DFT results

According to GGA-PBEsol, tetragonal Tl2AsBi in I-42d has an average volume per atom of 34.9 A^3/atom.
According to r²SCAN, Sc3S4 in I4/mmm (-1.6% biaxial strain in the (100) plane) has an electronic density of states near the Fermi level (within about 0.2 eV) of 0.264 states/eV per atom, an E_strained − E_unstrained of 7.313 meV per atom and a ⟨σ∥⟩ (tension positive) of -3.928 GPa.
At the GGA-PBEsol level, tetragonal Cu4ZrTe4 in I-42m shows a directional harmonic mean hole mass ⟨1/mh*⟩⁻¹ of 0.575 m₀, a polycrystalline shear modulus in the Voigt-Reuss-Hill approximation of 29.50 GPa, a Hill Young's modulus EH of 76.36 GPa, an elastic stiffness constant C11 of 89.15 GPa and an elastic stiffness constant C12 of 43.59 GPa.
According to SevenNet-l3i5 (machine-learned potential), Y2TeS in R-3m has a polycrystalline shear modulus in the Voigt-Reuss-Hill approximation of 29.95 GPa, a Hill Young's modulus EH of 78.63 GPa, an elastic stiffness constant C11 of 105.0 GPa, an elastic stiffness constant C12 of 43.19 GPa, an elastic stiffness constant C13 of 55.76 GPa and an elastic stiffness constant C33 of 112.9 GPa.
According to PET-OMAD-S+D3(BJ) (machine-learned potential), Ga3AlPAs3 in Amm2 (remark: without LO-TO splitting) has a highest Γ-point phonon frequency of 380 cm-1.
At the mBJ level, rhombohedral CdAlBiTe in R3m shows a CBM effective mass of 0.05 m₀.
According to PET-MAD-S 1.6 (machine-learned potential), hexagonal AlZr4InC2 in P-6m2 has a polycrystalline shear modulus in the Voigt-Reuss-Hill approximation of 82.12 GPa, a Hill Young's modulus EH of 197.3 GPa, an elastic stiffness constant C11 of 241.0 GPa, an elastic stiffness constant C12 of 54.86 GPa, an elastic stiffness constant C13 of 53.98 GPa and an elastic stiffness constant C33 of 190.3 GPa.
According to PBEsol+U, orthorhombic MgCuO2 in Cmme (+3% strain applied along the [010] axis) has an electronic density of states near the Fermi level (within about 0.2 eV) of 0.256 states/eV per atom.
At the GGA-PBEsol level, double perovskite NaLa2TaO6 (under biaxial strain of -2.4% in the (010) plane, other dimensions fixed) shows an E_strained − E_unstrained of 12.61 meV per atom and a ⟨σ∥⟩ (tension positive) of -6.600 GPa.
At the RS-DDH level, tetragonal HfZr2SiO8 in P-42m (constrained to the HfZr2TiO8 lattice) shows a computed smallest direct gap of 5.863 eV.
According to PET-OMat-S (machine-learned potential), orthorhombic Y2PdGe in Amm2 has a lowest optical-branch frequency at the BZ center (negative for an imaginary mode) of 91.15 cm-1.
According to GGA-PBEsol, monoclinic Li2AlRhO4 in P2/m (remark: without LO-TO splitting) has a highest Γ-point phonon frequency of 620 cm-1.